Calculated properties

compound; space group; system; theory; remark; average nearest-neighbor distance at the 14-coordinate dopant site [Å]; relative change in volume per atom [%]
Ru-Co-Ni-Al compound RuCo2NiAl4; C2, monoclinic; Ir substituting for Ru, 1 of 4 replaced; r2SCAN; doubtful: the cells may be in different spin or electronic states, so their differences needn't come from the stated change; 2.684; -0.107
Mg-Y-Au compound Mg4YAu5; P4/mmm, tetragonal; Zn substituting for Au (site 1 of 3), 1 of 20 replaced; r2SCAN; -; 3.037; 0.015